## Be₃₆(CPN)(CN₂)₃₅ (Fmm2, no. 42)
DFT-r2SCAN results
electronic contribution to the dielectric constant from r2SCAN: 3.56

## Ga₂SnTe (1 1 0) surface (I4̄2d, no. 122)
DFT-r2SCAN results
surface energy γ: 0.5 J/m^2

## Mg₂ZnP₂ (P3m1, no. 156), hydrogen at an interstitial site
the study of a defect (r2SCAN, against HSE06's band edges) results
defect formation enthalpy at mid-gap EF under the growth conditions most favourable to the defect: 1.49 eV

## Ag₈PdIn₇Te₈Se₈ (C2, no. 5)
r2SCAN+rVV10 results
remark: the magnetic order is undecided
maximum local moment m_max: 0.14 μB
net magnetization: 0.00 T
E(lowest non-FM order) − E(FM): -3 meV per magnetic atom

## BaTl₂Sb (P4mm, no. 99)
r2SCAN+rVV10 results
formation energy from the elements: -0.6 eV per atom

## Ti₃AgN (Cmcm, no. 63)
DFT-r2SCAN results
bulk elastic modulus: 154 GPa

## GdCuS₂ (P2₁/c, no. 14)
DFT-r2SCAN results
bulk elastic modulus: 84 GPa

## Co2Al (P-3m1)
DFT-r2SCAN results
Fermi velocity (RMS average): 5.77 10⁵ m/s
unscreened plasma frequency along a: 5.82 eV
plasma energy along the b direction: 5.82 eV
plasma frequency along the c axis: 5.51 eV

## La₆Au₂N (P2₁/c, no. 14)
DFT-HSE06 results
calculated VBM–CBM gap: 0.0 eV

## Cd₄TeSe₂S (I4̄2m, no. 121)
DFT-r2SCAN results
formation energy from the elements: -0.7 eV per atom

## AgCd₂AlTe₄ (I4̄2m, no. 121), manganese at an interstitial site
r2SCAN+rVV10, against HSE06's band edges results
deepest defect transition level, from the nearer of the VBM and CBM: 0.41 eV

## MnCo5Ga4 (P4/mmm), (110) surface
the study of adsorption in BEEF-vdW (on RPBE's structures) results
BEEF-vdW error estimate for E_ads(O): 0.23 eV

## Ca₂Ga₂Se₅ (P3̄m1, no. 164)
r2SCAN+rVV10 results
bulk elastic modulus: 37 GPa

## Bi7AlV24O72 (C2)
DFT-HSE06 results
calculated VBM–CBM gap: 3.7 eV

## Ca₂ZnTeO₆ (P2₁/c, no. 14)
DFT-r2SCAN results
net magnetization: 0.0 Bohr magnetons per atom

## Mn₇ZnN₂ (P4/mmm, no. 123)
optB86b-vdW results
cell volume per atom: 11 Å^3/atom

## Sc3CrO6 (R-3)
DFT-HSE06 results
cell volume per atom: 11 Å^3/atom

## Ba₂Pd₁₂Bi₇ (P3̄, no. 147)
r2SCAN+rVV10 results
net magnetization: 0.0 Bohr magnetons per atom

## BaSnTeO₆ (P312, no. 149)
DFT-HSE06 results
calculated VBM–CBM gap: 4.7 eV

## SnGeNb₂(PO₄)₆ (011̄2) surface (R3, no. 146)
DFT-r2SCAN results
remark: may be polar
surface energy γ: 1.0 J/m^2

## InGaBi₂ (I4̄2d, no. 122)
RPBE results
remark: relaxed again to a volume 9% larger than its try's
RPBE ΔE_ads(*H): 0.72 eV

## ScZrN₂ (P6₃/mmc, no. 194)
DFT-r2SCAN results
net magnetization: 0.0 Bohr magnetons per atom

## ZrAgBe (Cmcm, no. 63)
DFT-r2SCAN results
bulk elastic modulus: 119 GPa

## FeB (1 1 1) surface (Cmcm, no. 63)
RPBE results
RPBE ΔE_ads(*H): -0.22 eV
OH adsorption energy (RPBE): -0.37 eV
E_ads(H) − E_ads(OH) (RPBE): 0.15 eV

## SrNdAlO₄ (I4mm, no. 107)
DFT-HSE06 results
remark: 4f levels left out
calculated minimum direct energy gap: 5.05 eV

## CaZrN₂ (R3̄m, no. 166)
DFT (LDA) results
elastic shear modulus: 140 GPa
modulus of elasticity: 337 GPa

## AsN (P213)
r2SCAN+rVV10 results
calculated minimum direct energy gap: 2.73 eV

## CsCdBr₃ (Pnma, no. 62)
r2SCAN+rVV10 results
area-weighted mean surface energy from the Wulff construction: 0.25 J/m^2
area fraction of the dominant facet family in the Wulff shape: 36 %
ECS flatness: 1.1
degree of elongation of the equilibrium particle shape: 1.28
sphericity of the Wulff shape: 0.92
energy of formation for a particle 5 nanometres in size: -1.419 eV per atom

## russellite Bi₂WO₆
DD-RSH-CAM results
calculated Eg (DD-RSH-CAM): 3.76 eV

## Cd₂Sn₂Sb₃As (C2, no. 5), sulfur at an interstitial site
the study of a defect (r2SCAN+rVV10, against HSE06's band edges) results
defect formation enthalpy at mid-gap EF under the growth conditions most favourable to the defect: 2.03 eV
interstitial formation energy at mid-gap (elemental reference): 0.65 eV

## Ca₆HgCdF₁₆ (Fm3̄m, no. 225), no spin
r2SCAN+U results
cell volume per atom: 13 Å^3/atom

## Zn₂WO₄ (0 1 0) surface (C2/c, no. 15)
HSE06, as a correction to r2SCAN+U results
electron affinity χ calculated with HSE06: 4.03 eV
HSE06 ionisation potential (IP): 5.91 eV